{"formula": "the reaction CH3CH(CH3)OH* → CH3CH(CH2)OH* + H* on Rh(111) precovered with 1.9 acac per nm²", "case": "1.57 nm² cell, acac: acetylacetonate", "xc": "harmonic transition-state theory on rev-vdW-DF2", "remark": "this method missed its lab check on clean surfaces' barriers; may be too fast, as any rise to the separated fragments isn't counted", "log10 of the forward rate constant in s⁻¹ at 200 °C": 5.5, "log10 of the forward rate constant in s⁻¹ at 300 °C": 6.8, "log10 of the forward rate constant in s⁻¹ at 400 °C": 7.7}
{"formula": "formation of cyclo[CCCH2CH2CCCH2CH]* and H* from cyclo[CCCH2CH2CCCH2CH2]* on the Ir(100) facet", "xc": "harmonic transition-state theory on RPBE//rev-vdW-DF2", "log10 of the forward rate constant in s⁻¹ at 200 °C": 5.4, "log10 of the forward rate constant in s⁻¹ at 300 °C": 6.8, "log10 of the forward rate constant in s⁻¹ at 400 °C": 7.8, "log10 of the site-normalized backward rate constant in s⁻¹ at unit coverages, 300 °C": 4.9}